First-principles data

r²SCAN run on V3AlC (space group Pm-3m) finished: mean atomic volume = 13 Å^3/atom